Computed values

At the DFT-r2SCAN level, a Zn atom (bonded to 4 O and 1 H; to 4 O without the defect; 1.79 Å from the defect) at an O vacancy holding one H (charge +1; as H on metal; the missing O was bonded to 1 Ga and 2 Zn; nearest metals Ga at 1.7 Å, Zn at 1.8 Å, Zn at 2.4 Å, Zn at 3.3 Å and Zn at 3.4 Å) in low-density amorphous InGaZnO4 (5.53 g/cm³) (remark: such values missed their lab check; a learned potential made the glass) shows an electric quadrupole interaction constant C_Q(⁶⁷Zn) of -10.9 MHz and an electric-field-gradient (EFG) asymmetry η of 0.57.
According to LAK on r2SCAN geometries, a Zn atom (bonded to 4 O; 3.64 Å from the defect) at an O vacancy holding one H (charge +1; as H on metal; the missing O was bonded to 2 Ga and 1 Zn; nearest metals Ga at 1.7 Å, Ga at 1.9 Å, Zn at 2.0 Å, In at 3.2 Å and Zn at 3.4 Å) in amorphous indium gallium zinc oxide with an atomic ratio of In:Ga:Zn = 1:1:2 (remark: such values missed their lab check; a learned potential made the glass) has an electric quadrupole interaction constant C_Q(⁶⁷Zn) of 12.6 MHz.